Q: What does rev-vdW-DF2 give for *POF3 → *PF2O + *F over Pt(111) (remark: the saddle is mainly another motion than the bond's breaking)?
A: The P-F distance in the transition state (breaking bond) is 1.67 Å, the magnitude of the transition state's imaginary frequency (rigid slab) is 66 cm-1, the net Bader charge on the adsorbate in the transition state is -0.47 e and the zero-point correction to the forward barrier is -0.04 eV.